r²SCAN, for one domain at 0 K gives Ca2MgGaN3 (Cm) an absolute value of the piezoelectric charge constant d$_{33}$ along the c axis of 0.9 pC/N.
r²SCAN, for one domain at 0 K predicts that SrAlSiH (P3m1) has an absolute value of the piezoelectric charge constant d$_{33}$ along the c axis of 8.8 pC/N.
r²SCAN, for one domain at 0 K gives Li$_{2}$ZrTeO$_{6}$ (R3) an absolute value of the piezoelectric charge constant d$_{33}$ along the c axis of 0.6 pC/N.
r²SCAN, for one domain at 0 K gives CaInF$_{3}$ (R3m) an absolute value of the piezoelectric charge constant d$_{33}$ along the c axis of 55.9 pC/N.
PBEsol, for one domain at 0 K gives wurtzite lithium fluoride an absolute value of the piezoelectric charge constant d$_{33}$ along the c axis of 31.2 pC/N.
a symmetry test for piezoelectricity predicts that α-niobium oxyphosphate has an absolute value of the piezoelectric charge constant d$_{33}$ along the c axis of 0.0 pC/N, a maximum thickness-mode coupling k_t² for longitudinal bulk acoustic waves of 0.0 %, a piezoelectric charge coefficient d$_{33}$ along the direction of its maximum of 0.0 pC/N, a largest e$_{33}$ over all crystal orientations of 0.00 C/m2, a max. clamped-film piezoelectric constant e31,f of 0.00 C/m2 and a maximum longitudinal piezoelectric voltage coefficient of 0 mV m/N.
r²SCAN, for one domain at 0 K predicts that HoGa3(BO3)4 (R32) has an absolute value of the piezoelectric charge constant d$_{33}$ along the c axis of 0.0 pC/N.
r²SCAN+rVV10, for one domain at 0 K predicts that zinc cyanamide (ZnCN$_{2}$) (I-42d) has an absolute value of the piezoelectric charge constant d$_{33}$ along the c axis of 0.0 pC/N.
r²SCAN, for one domain at 0 K predicts that Ba3Ti3O6(BO3)2 (P31m) has an absolute value of the piezoelectric charge constant d$_{33}$ along the c axis of 47.2 pC/N.
r²SCAN, for one domain at 0 K gives K$_{3}$TaO$_{4}$ (Pmn2$_{1}$) an absolute value of the piezoelectric charge constant d$_{33}$ along the c axis of 43.7 pC/N.
PBEsol, for one domain at 0 K gives MgGa$_{2}$ZrN$_{4}$ (R3m) an absolute value of the piezoelectric charge constant d$_{33}$ along the c axis of 1.2 pC/N.
r²SCAN+rVV10, for one domain at 0 K gives K$_{4}$AgCl$_{5}$ (I4) an absolute value of the piezoelectric charge constant d$_{33}$ along the c axis of 7.7 pC/N.
r²SCAN, for one domain at 0 K predicts that YBiO$_{2}$Se (I4mm) has an absolute value of the piezoelectric charge constant d$_{33}$ along the c axis of 8.7 pC/N.
r²SCAN, for one domain at 0 K gives κ-gallium oxide (Pna2$_{1}$) an absolute value of the piezoelectric charge constant d$_{33}$ along the c axis of 4.6 pC/N.
r²SCAN, for one domain at 0 K predicts that SrCdSbH (P3m1) has an absolute value of the piezoelectric charge constant d$_{33}$ along the c axis of 14.9 pC/N.
r²SCAN+rVV10, for one domain at 0 K gives Na$_{3}$SCl (P6$_{3}$mc) an absolute value of the piezoelectric charge constant d$_{33}$ along the c axis of 20.7 pC/N.
r²SCAN, for one domain at 0 K gives TiPN$_{3}$ (Amm2) an absolute value of the piezoelectric charge constant d$_{33}$ along the c axis of 4.7 pC/N.
a symmetry test for piezoelectricity predicts that LiGeBr3 (Pnma) has an absolute value of the piezoelectric charge constant d$_{33}$ along the c axis of 0.0 pC/N, a maximum thickness-mode coupling k_t² for longitudinal bulk acoustic waves of 0.0 %, a piezoelectric charge coefficient d$_{33}$ along the direction of its maximum of 0.0 pC/N, a largest e$_{33}$ over all crystal orientations of 0.00 C/m2, a max. clamped-film piezoelectric constant e31,f of 0.00 C/m2 and a maximum longitudinal piezoelectric voltage coefficient of 0 mV m/N.
r²SCAN, for one domain at 0 K predicts that NaBiCr$_{2}$O$_{8}$ (I-4m2) has an absolute value of the piezoelectric charge constant d$_{33}$ along the c axis of 0.0 pC/N.
a symmetry test for piezoelectricity predicts that LaSeF (P63/mmc) has an absolute value of the piezoelectric charge constant d$_{33}$ along the c axis of 0.0 pC/N, a maximum thickness-mode coupling k_t² for longitudinal bulk acoustic waves of 0.0 %, a piezoelectric charge coefficient d$_{33}$ along the direction of its maximum of 0.0 pC/N, a largest e$_{33}$ over all crystal orientations of 0.00 C/m2, a max. clamped-film piezoelectric constant e31,f of 0.00 C/m2 and a maximum longitudinal piezoelectric voltage coefficient of 0 mV m/N.
r²SCAN, for one domain at 0 K gives K2AgNbO4 (Amm2) an absolute value of the piezoelectric charge constant d$_{33}$ along the c axis of 21.3 pC/N.
r²SCAN+rVV10, for one domain at 0 K predicts that Ga2Se2S (Imm2) has an absolute value of the piezoelectric charge constant d$_{33}$ along the c axis of 0.2 pC/N.
a symmetry test for piezoelectricity predicts that AgGa$_{2}$O$_{4}$H (R-3m) has an absolute value of the piezoelectric charge constant d$_{33}$ along the c axis of 0.0 pC/N, a maximum thickness-mode coupling k_t² for longitudinal bulk acoustic waves of 0.0 %, a piezoelectric charge coefficient d$_{33}$ along the direction of its maximum of 0.0 pC/N, a largest e$_{33}$ over all crystal orientations of 0.00 C/m2, a maximum longitudinal piezoelectric voltage coefficient of 0 mV m/N and a hydrostatic charge constant (d$_{h}$) of 0.0 pC/N.
a symmetry test for piezoelectricity predicts that LaBi2O4Br (P4/mmm) has an absolute value of the piezoelectric charge constant d$_{33}$ along the c axis of 0.0 pC/N, a maximum thickness-mode coupling k_t² for longitudinal bulk acoustic waves of 0.0 %, a piezoelectric charge coefficient d$_{33}$ along the direction of its maximum of 0.0 pC/N, a largest e$_{33}$ over all crystal orientations of 0.00 C/m2, a maximum longitudinal piezoelectric voltage coefficient of 0 mV m/N and a hydrostatic charge constant (d$_{h}$) of 0.0 pC/N.
r²SCAN+rVV10, for one domain at 0 K predicts that BaHSBr (P6$_{3}$mc) has an absolute value of the piezoelectric charge constant d$_{33}$ along the c axis of 4.9 pC/N.
r²SCAN, for one domain at 0 K predicts that HgAl2S4 (I-4) has an absolute value of the piezoelectric charge constant d$_{33}$ along the c axis of 0.0 pC/N.
r²SCAN+rVV10, for one domain at 0 K gives ZnGaON (Pmn2$_{1}$) an absolute value of the piezoelectric charge constant d$_{33}$ along the c axis of 5.0 pC/N.
PBEsol, for one domain at 0 K predicts that NaPbF$_{3}$ (R3c) has an absolute value of the piezoelectric charge constant d$_{33}$ along the c axis of 5.2 pC/N.
r²SCAN+rVV10, for one domain at 0 K gives Sr$_{2}$H$_{2}$IBr (P4mm) an absolute value of the piezoelectric charge constant d$_{33}$ along the c axis of 3.6 pC/N.
r²SCAN, for one domain at 0 K gives KSrF3 (R3c) an absolute value of the piezoelectric charge constant d$_{33}$ along the c axis of 6.1 pC/N.
r²SCAN, for one domain at 0 K predicts that RbSrBeF5 (P3m1) has an absolute value of the piezoelectric charge constant d$_{33}$ along the c axis of 1.2 pC/N.
r²SCAN, for one domain at 0 K predicts that Na$_{2}$BiCuCl$_{6}$ (R3) has an absolute value of the piezoelectric charge constant d$_{33}$ along the c axis of 15.4 pC/N.